Computed values

GeTa2O6 in Cc / r²SCAN (remark: signs depend on the cell's orientation) / r53 (ionic) 4.63 pm/V / r13 (ionic) 4.64 pm/V / r33 (ionic) 4.33 pm/V / r11 (ionic) 4.09 pm/V / r51 (ionic) 2.81 pm/V / r31 (ionic) 2.63 pm/V
rhombohedral Sc2CuAl3 in No. 166 / r²SCAN / u_rms,∥c(Sc, 298 K) 0.073 Å / root-mean-square displacement of scandium perpendicular to the c axis at 298 K 0.079 Å / u_rms,∥c(Cu, 298 K) 0.072 Å / root-mean-square displacement of copper perpendicular to the c axis at 298 K 0.097 Å / u_rms,∥c(Al, 298 K) 0.084 Å / root-mean-square displacement of aluminum perpendicular to the c axis at 298 K 0.073 Å
orthorhombic Ga2S3 in No. 44, n-type conduction / r2SCAN + spin-orbit coupling / Seebeck coefficient (1e+18 cm⁻³ doping, 600 K) -426 μV/K / Seebeck coefficient (1e+19 cm⁻³ doping, 600 K) -236 μV/K / Seebeck coefficient (1e+20 cm⁻³ doping, 600 K) -109 μV/K
Sr2CaAsN in Imma / r2SCAN+rVV10 / formation energy relative to the convex hull 16 meV/atom / cohesive energy E_c 3.98 eV/atom / ρ 4.16 g cm⁻³